When the (1 0 2) face of LaTi₃NbN₅ (space group Pmm2) is calculated with r2SCAN meta-GGA, the surface energy is 1.6 J/m².

We ran r2SCAN meta-GGA on the (1 0 1) face of InGaZrSn₄O₁₃ (space group C2/m) and found that its surface energy is 1.2 J/m².

When the (011̄3) face of Sc₃Fe₅Co (space group P3̄m1) is calculated with r2SCAN meta-GGA, the surface energy is 2.2 J/m².

We ran DFT (PBEsol) on the (0 1 1) face of NaZr₂N₃ (space group Immm) and found that its surface energy is 1.1 J/m².

When the (1 0 0) face of TlIn₁₈Sb₅S₃₆ (space group Pm) is calculated with r2SCAN meta-GGA (remark: may be polar), the surface energy is 0.2 J/m².

When the (01-18) surface of RbSiH2F3 (space group R3m) is calculated with r2SCAN+rVV10, the surface energy is 0.1 J/m².

We ran r2SCAN meta-GGA on the (10-2) surface of NiPd2Te2 (space group P21/m) (no spin) and found that its surface energy is 0.6 J/m².

We ran r2SCAN+rVV10 on the (1 1 0) face of AgZn₃Pd(PO₄)₃ (space group C2/c) and found that its surface energy is 0.8 J/m².

When the (1 0 0) face of KNa₂Sb (space group Fm3̄m) is calculated with r2SCAN+rVV10, the surface energy is 0.5 J/m².

We ran r2SCAN meta-GGA on the (1 0 1) face of NiP₂ (space group Pnnm) (without spin polarization) and found that its surface energy is 0.9 J/m².

When the (1 0 0) face of Sc₃Zr₄Ir₄Cu₃Sn₃Sb₄ (space group C2) is calculated with r2SCAN meta-GGA (remark: may be polar), the surface energy is 1.7 J/m².

When the (0 1 1) face of La₂AlRhO₆ (space group Pmc2₁) is calculated with r2SCAN meta-GGA (remark: may be polar), the surface energy is 1.6 J/m².

We ran r2SCAN meta-GGA on the (101̄3) face of Zr₂MoC₃ (space group P6₃/mmc) and found that its surface energy is 2.6 J/m².

When the (100) surface of MnGa3Nb11WO36 (space group P1) is calculated with r2SCAN meta-GGA (remark: may be polar), the surface energy is 0.9 J/m².

We ran r2SCAN meta-GGA on the (0 0 1) face of ZnAlCrO₄ (space group P4₁22) (remark: may be polar) and found that its surface energy is 2.0 J/m².

When the (110) surface of Zn2AuAlTe4 (space group I-42m) is calculated with r2SCAN meta-GGA, the surface energy is 0.3 J/m².